Calculated properties

NaSr₃NbO₆ (R3̄c) by r2SCAN+rVV10 => formation energy per atom -3.03 eV per atom
V₄Ga₃ (I4/mmm) by r2SCAN => formation energy per atom -0.22 eV per atom
Lu₂MnCo₂ (Immm) by r2SCAN => formation energy per atom -0.16 eV per atom
ThPd5Ag2 (I4/mmm) by r2SCAN => formation energy per atom -0.55 eV per atom
BaMg₂P₂ (P3̄m1) by r2SCAN+rVV10 => formation energy per atom -1.13 eV per atom
CdIn2SnAs4 (I-42m) by HSE06+D3 => formation energy per atom -0.21 eV per atom
Na₅Fe₃Sb₂O₁₀ (P1) by r2SCAN+U => formation energy per atom -1.72 eV per atom
calcium monoaluminate-II by HSEsol => formation energy per atom -3.23 eV per atom [measured: formation enthalpy = -2327 kJ/mol (298 K)]
InGeO₂ (R3̄m) by r2SCAN => formation energy per atom -1.22 eV per atom
Hf₂NS (P6₃/mmc) by r2SCAN => formation energy per atom -1.68 eV per atom
HoNi₂Ge₂ (I4/mmm) by r2SCAN+rVV10 => formation energy per atom -0.74 eV per atom
SrTa₇O₉ (P4/mmm) by r2SCAN => formation energy per atom -2.48 eV per atom
SrIr₂P₂ (P3₂21) by r2SCAN => formation energy per atom -1.04 eV per atom
Pb2ScSbO6 (C2/c) by r2SCAN => formation energy per atom -2.06 eV per atom
Mo₂As₂O₉ (Pbcn) by r2SCANh => formation energy per atom -1.71 eV per atom
CuHg₂BS₄ (I4̄) by r2SCAN => formation energy per atom -0.31 eV per atom
Nb2CuAl3 (R-3m) by r2SCAN => formation energy per atom -0.49 eV per atom
Ni₃AlO₆ (R3) by r2SCAN+U => formation energy per atom -1.53 eV per atom
Co2GeSi (P21) by r2SCAN => formation energy per atom -0.22 eV per atom
Cu₂ZrTe₂Se (C2/m) by HSE06 => formation energy per atom -0.78 eV per atom
GdBi (P4/mmm) by r2SCAN => formation energy per atom -0.77 eV per atom
LiBeAs (P4/nmm) by r2SCAN => formation energy per atom -0.58 eV per atom
CuPtO₂ (Pmmm) by r2SCAN => formation energy per atom -0.61 eV per atom
Ag₂In₂SeS₃ (C2) by HSE06 => formation energy per atom -0.56 eV per atom